{"compound": "TiCl3", "system": "sheet, +4% uniaxial strain along a shortest lattice vector, other dimensions held", "method": "r2SCAN", "mean distance to the nearest neighbour [Å]": 2.416, "height between the outermost atoms [Å]": 2.777, "shortest distance from Ti to its first shell of neighbours [Å]": 2.410, "longest distance from Ti to its first shell of neighbours [Å]": 2.459}
{"compound": "trigonal Ca3CdNb2O9", "space_group": "P-3m1, no. 164", "system": "at the lattice parameters of Ca3FeNb2O9", "method": "r2SCAN", "mean distance to the nearest neighbour [Å]": 2.046, "mean distance from the Cd site to its 6 nearest neighbours [Å]": 2.083}
{"compound": "trigonal Hg3ZnS2Te2", "space_group": "P3m1, no. 156", "system": "at the lattice parameters of Cd3ZnS2Te2", "method": "PBEsol", "mean distance to the nearest neighbour [Å]": 2.516, "mean distance from the Hg site to its 4 nearest neighbours [Å]": 2.649}
{"compound": "tetragonal Pd4Ag2ZnGa", "space_group": "P4/mmm, no. 123", "system": "at the lattice parameters of Pd4Ag2ZnHg", "method": "r2SCAN", "mean distance to the nearest neighbour [Å]": 2.695, "mean distance from the Ga site to its 12 nearest neighbours [Å]": 2.753}